crystal, space group, case, functional, remark, result
BaMg2Cu2, #139, [001] axis strained uniaxially by -0.75%, HSE06, -, DOS near EF (about ±0.2 eV) 0.464 states/eV per atom; E(ε) − E(0) 0.168 meV per atom; uniaxial stress (tension positive) -0.146 GPa
Sc4Co, #87, (100) in-plane biaxial strain of -0.5%, r²SCAN, -, DOS near EF (about ±0.2 eV) 1.097 states/eV per atom; E(ε) − E(0) 0.212 meV per atom; average in-plane stress (tensile positive) -0.381 GPa
Mg2YSi2, #123, (001) in-plane biaxial strain of +0.8%, WC, -, DOS near EF (about ±0.2 eV) 0.353 states/eV per atom; E(ε) − E(0) 1.088 meV per atom; average in-plane stress (tensile positive) 1.245 GPa
Pt2Mo-type VNi2, #71, (010) in-plane biaxial strain of -0.8%, r²SCAN, -, DOS near EF (about ±0.2 eV) 0.804 states/eV per atom; mean Fermi speed 3.727 10⁵ m/s; E(ε) − E(0) 0.951 meV per atom; average in-plane stress (tensile positive) -1.706 GPa
VCrB2, #38, at 10 gigapascals, PBEsol, -, DOS near EF (about ±0.2 eV) 0.526 states/eV per atom; mean Fermi speed 3.648 10⁵ m/s
MoNi2Al, P4/mmm, -, SCAN+rVV10, -, DOS near EF (about ±0.2 eV) 0.838 states/eV per atom; mean Fermi speed 3.514 10⁵ m/s
Ga2AlP2As, #164, -, optB88-vdW, -, DOS near EF (about ±0.2 eV) 0.468 states/eV per atom
SrIn5, #216, -, PBEsol, doubtful, DOS near EF (about ±0.2 eV) 0.503 states/eV per atom
ordered Hf0.5Zr0.5RuBi, #115, in the unit cell of HfZrRu2Sb2, PBEsol, -, DOS near EF (about ±0.2 eV) 1.222 states/eV per atom
CrGa2Se4, #164, in the unit cell of CrGa2S4, r²SCAN, -, DOS near EF (about ±0.2 eV) 0.390 states/eV per atom; spin polarization near the Fermi level 70.09 %; maximum spin magnetic moment on a single atom 3.539 μB
TiPt5P, #123, -, HSE06, -, DOS near EF (about ±0.2 eV) 0.403 states/eV per atom
ε-Au3In, -, [001] axis strained uniaxially by -3%, r2SCAN+D3(BJ)-ATM, -, DOS near EF (about ±0.2 eV) 0.309 states/eV per atom; uniaxial stress (tension positive) -1.640 GPa